SrAuP, (100) film, about 8 Å thick (on the ordered crystal's own axes) by r²SCAN => work function 3.32 eV
NiAsO4 in I4_1md, (100) surface plane, 9.3 Å thick by GAM => work function 7.16 eV
HfIrIn in P-62m, (10-10) surface plane, 22.1 Å thick by PBEsol => work function 4.33 eV
AgCu9 in P4/mmm, (101) surface plane, 10.2 Å thick by r²SCAN => work function 4.44 eV
Ti2Rh in I4/mmm, (001) surface plane, 14.5 Å thick by r²SCAN => work function 4.19 eV
Hf4FeSi in P4/mcc, (101) surface plane, 4.1 Å thick by HSE06 => work function 3.74 eV
SrAu2Zn2 in I4/mmm, (100) surface plane, 8.4 Å thick by optB86b-vdW => work function 3.83 eV
Zr5CN4 in Immm, (010) surface plane, 6.9 Å thick by r2SCAN+D3(BJ)-ATM => work function 2.38 eV